First-principles data

InAl5As4Sb2 (space group P3m1) by DFT (PBEsol) → elastic constant C44 24.40 GPa, Poisson's ratio (Hill average) 0.293, Vickers hardness (empirical estimate) 4.379 GPa, longitudinal speed of sound in a polycrystal 4.819 km/s, transverse speed of sound in a polycrystal 2.608 km/s, elastic Debye temperature 293.5 K
SnTe3 (space group P4/nmm, no. 129) by DFT-LDA → density of states within about 0.2 eV of the Fermi level 0.469 states/eV per atom
YNaSSe (space group R3m, no. 160), under +4.5% shear between [0001] and [1-100] by HSE06 hybrid DFT → computed smallest direct gap 3.820 eV, median energy of the optical transitions 7.004 eV, energy relative to the unstrained cell 3.724 meV/atom, shear stress 1.128 GPa
In2Ni3Se2 shandite, uniaxial strain ∥ [1-100]: +1% by TPSS → volume 17.0 Å³ per atom
Ta2Se3 (space group P21/m, no. 11), uniaxial strain ∥ [100]: +1.5% by TPSS → density of states within about 0.2 eV of the Fermi level 0.418 states/eV per atom
SrBa2I6 (space group P-62m, no. 189), uniaxial strain ∥ [11-20]: -0.8% by AK13 → computed smallest direct gap 4.676 eV
Pb2Si11C (space group Imm2, no. 44) by DFT-LDA (remark: doubtful: it includes the strain energy of another functional's geometry) → energy of formation 0.34 eV per atom
Pt4NbS6Se4 (space group P3m1, no. 156) by HSE06 hybrid DFT → computed band gap 0.00 eV
Bi2SrS4 (space group R-3m, no. 166) by r²SCAN+D4 → mean electron mass 0.31 electron masses
Cd2SeTe (space group P3m1) by DFT (PBEsol) → volume 31.2 Å³ per atom
ZrTaVMoS8 (space group Pmm2) by HSE06+D3(BJ) → net moment 0.10 μB per atom
VInCd2As4 (space group I-4, no. 82) by rSCAN → density of states within about 0.2 eV of the Fermi level 0.099 states/eV per atom
C3H9ClSi (space group P21/m) by HSE06+D3 → computed smallest direct gap 7.242 eV
B4NP2As (space group P3m1) by SG4 → computed band gap 0.00 eV
HgTa3 (space group Pm-3n, no. 223) by DFT (PBEsol) → density 17.16 g/cm³, mean distance to the nearest neighbour 2.697 Å, lattice constant a 5.240 Å, mean distance from the Hg site to its 12 nearest neighbours 2.929 Å
Bi2PdZr6 (space group P-62m, no. 189) by r²SCAN-L → density of states within about 0.2 eV of the Fermi level 0.698 states/eV per atom